Task: estimate the HSE06@PBE result for a sheet of Na2H6SnS6.
Answer: theoretical electronic band gap 3.83 eV